Simulation summary

CdH10K6Zn (I-42m), (001) plane strained biaxially by -1% by r2SCAN meta-GGA → mean electron mass 0.60 m_e
CuF6Rb (R-3) by r2SCAN meta-GGA (remark: doubtful: two programs disagree under PBEsol) → mean electron mass 4.98 m_e
CuGaTi2O6 (R3) by mBJ (remark: doubtful) → mean electron mass 4.10 m_e
MgTe4Zn3 (P-4m2) by HSE06 hybrid DFT → mean electron mass 0.14 m_e